* amorphous SiO2 surface with an OH density of 4.1 nm⁻², reaction O-H* + SiH2(NHtBu)2 → O-SiH2(NHtBu)* + tBuNH2 (first ligand exchange), surface supercell of 1.45 nm²: r2SCAN+rVV10 (remark: one patch of a glass that a learned potential made) Si-O internuclear distance across the new bond in the optimized product structure 1.67 Å
* amorphous Si3N4 with 4.3 NH2 and 4.3 NH per nm², reaction NH2* + iPrOH → OiPr* + NH3 (iPrOH = isopropanol), 1.16 nm² cell: r2SCAN+rVV10 (remark: its edge-sharing tetrahedra may be unusually reactive; one patch of a glass that a learned potential made; the slab has a lower form) length of the Si-O bond created by the reaction, measured in the product 1.63 Å
* Si(110), with one H on each top Si atom, etch step (*Si)(*SiH)2SiH + H2O(g) → (*Si)(*SiH)SiH(OH) + *SiH2 (H2O breaking the Si-Si chain bond), 1.25 nm² cell: r2SCAN+rVV10 Si–O distance of the newly created bond at the product geometry 1.67 Å, Si–H distance of the newly created bond at the product geometry 1.49 Å
* amorphous Al2O3 with 7.2 OH per nm², reaction SiMe3Cl → SiC3H9* + Cl* (SiMe3Cl = chlorotrimethylsilane), 1.11 nm² cell: r2SCAN+rVV10 (remark: one patch of a glass that a learned potential made; the slab has a lower form) length of the Si-O bond created by the reaction, measured in the product 1.71 Å